compound; symmetry; theory; volume per atom [Å³ per atom]
W2Mo3S4Se6; Cm; rVV10; 20.3
Nb7S12; C2/m; rev-vdW-DF2; 18.6